{"formula": "a-InGaZnO4", "case": "H atom (neighbours Zn at 1.74 Å (which has 4 O), In at 2.12 Å (4 O); nearest O at 2.25 and 2.40 Å; H at 2.13 Å) with the most spin in its sphere at an O vacancy holding two H (charge +1; as two H on metals; the missing O was bonded to 2 In, 1 Ga and 1 Zn; nearest metals In at 2.1 Å, Zn at 2.2 Å, Ga at 2.3 Å, In at 2.7 Å and Zn at 3.1 Å)", "xc": "HSE06 on r2SCAN geometries", "remark": "a learned potential made the glass; the structure isn't a minimum in HSE06; this form is never the stable one in HSE06", "net s spin on the atom (in its PAW sphere) [electrons]": 0.249}